{"compound": "Sc6CoIn2", "space_group": "P-62m", "method": "r²SCAN", "avg. Bader vol. (Sc) [Å³]": 14.5, "avg. Bader vol. (Co) [Å³]": 33.9, "avg. Bader vol. (In) [Å³]": 39.4}
{"compound": "Mn3Pd6Zn", "space_group": "P-1", "method": "r²SCAN", "average volume per atom [A^3/atom]": 14.7}
{"compound": "NaMn2GaSe4", "space_group": "Pmn2_1", "method": "r2SCAN+rVV10", "largest sphere-integrated spin magnetic moment [Bohr magnetons]": 4.25, "splitting between spin-up and spin-down bands averaged over the top 1 eV of filled states [eV]": 0.022, "mean spin splitting ⟨ΔEs⟩ of the empty bands (lowest 1 eV) [eV]": 0.016, "total energy of the lowest non-AM ordering minus that of the lowest AM ordering [meV per magnetic atom]": 1.3}
{"compound": "In2SnSiP4", "space_group": "Fmm2", "method": "r²SCAN", "3p-projected electron count per Si site in the occupied bands": 2.5, "3p-projected electron count per P site in the occupied bands": 3.8, "phosphorus 3p band centre (filled states only, Fermi level at zero) [eV]": -3.85}
{"compound": "Y3Rh3In2Sn", "space_group": "Amm2", "method": "r²SCAN", "ε2^inter(3 eV)": 13, "ε2^inter(5 eV)": 7.8}
{"compound": "Si2Te", "space_group": "Cmcm", "method": "r2SCAN+rVV10", "B/G": 1.76, "P-wave velocity VP [km s⁻¹]": 4.12, "sound velocity vT (shear mode) [km s⁻¹]": 2.34, "average acoustic velocity [km s⁻¹]": 2.60, "Debye temperature TD [K]": 262, "theoretical minimum κL [W/(m·K)]": 0.56}
{"compound": "Sc3VNi12", "space_group": "P4/mmm", "method": "r²SCAN", "PDOS(EF) of scandium 3d orbitals per eV per atom of Sc": 0.11, "PDOS(EF) of vanadium 3d orbitals per eV per atom of V": 0.26, "PDOS(EF) of nickel 3d orbitals per eV per atom of Ni": 0.51}
{"compound": "Sr2Au3Al4Si", "space_group": "P-4m2", "method": "r²SCAN", "⟨q_Bader⟩(Sr) [e]": 1.39, "⟨q_Bader⟩(Au) [e]": -2.51, "⟨q_Bader⟩(Al) [e]": 1.54, "⟨q_Bader⟩(Si) [e]": -1.40}